Calculated properties

a-LaAlO3, one Kr atom by r2SCAN+rVV10 (remark: not checked against measurements; a learned potential made the glass; in some cells the energy may include a settling of the glass, or counted from a lower form of the glass) → median over 5 cells of the minimum solution energy (relative to the free gas, negative if bound) 1.03 eV, median of the minimum-energy-site solution energies of 5 cells (ZPVE included, free gas as reference, negative means bound) 1.05 eV
amorphous TiSi2O6, one Kr atom by r2SCAN+rVV10 (remark: not checked against measurements; a learned potential made the glass; in some cells counted from a lower form of the glass) → median over 5 cells of the minimum solution energy (relative to the free gas, negative if bound) -0.28 eV, median of the minimum-energy-site solution energies of 5 cells (ZPVE included, free gas as reference, negative means bound) -0.27 eV
a-As2Se3, one HF molecule by r2SCAN on r2SCAN+rVV10 geometries (remark: not checked against measurements; a learned potential made the glass) → median over 5 cells of the minimum solution energy (relative to the free gas, negative if bound) -0.39 eV
a-Al3O3N, one triplet O2 molecule by rev-vdW-DF2 on r2SCAN+rVV10 geometries (remark: not checked against measurements; a learned potential made the glass; the search can miss sites where the gas takes an electron or reacts; in some cells the gas is partly an ion, which semilocal DFT favours, or another electronic state may be lower, or some of the gas's spin passes to the glass) → median over 5 cells of the minimum solution energy (relative to the free gas, negative if bound) 1.22 eV
organosilicate glass (SiCOH) with one methyl group to each Si (modelled as Si22C22O33H66), one NO molecule by PBE0-D3(BJ) on r2SCAN+rVV10 geometries (remark: not checked against measurements; the glass is a bond-switching model; the search can miss sites where the gas takes an electron or reacts) → median over 5 cells of the minimum solution energy (relative to the free gas, negative if bound) -0.21 eV
amorphous GeSe2, one NH3 molecule by rev-vdW-DF2 on r2SCAN+rVV10 geometries (remark: not checked against measurements; a learned potential made the glass; in some cells counted from a lower form of the glass) → median over 5 cells of the minimum solution energy (relative to the free gas, negative if bound) -0.64 eV
a-InGaZnO4, one N2 molecule by r2SCAN on r2SCAN+rVV10 geometries (remark: not checked against measurements; a learned potential made the glass) → median over 5 cells of the minimum solution energy (relative to the free gas, negative if bound) 1.48 eV
hydrogenated amorphous silicon (a-Si:H) containing 10% hydrogen (H12Si108 supercell), one Xe atom by PBE0-D3(BJ) on r2SCAN+rVV10 geometries (remark: not checked against measurements; a learned potential made the glass) → median over 5 cells of the minimum solution energy (relative to the free gas, negative if bound) 0.16 eV
silicon-rich hydrogenated amorphous silicon nitride (SiN:H) with 13% H (modelled as Si52N56H16), one H2 molecule by r2SCAN+rVV10 (remark: not checked against measurements; the glass is a bond-switching model) → median over 5 cells of the minimum solution energy (relative to the free gas, negative if bound) -0.11 eV, median of the minimum-energy-site solution energies of 5 cells (ZPVE included, free gas as reference, negative means bound) -0.04 eV
a-ZrO2, one triplet O2 molecule by rev-vdW-DF2 on r2SCAN+rVV10 geometries (remark: not checked against measurements; a learned potential made the glass; the search can miss sites where the gas takes an electron or reacts; in some cells the gas is partly an ion, which semilocal DFT favours, or some of the gas's spin passes to the glass) → median over 5 cells of the minimum solution energy (relative to the free gas, negative if bound) 0.88 eV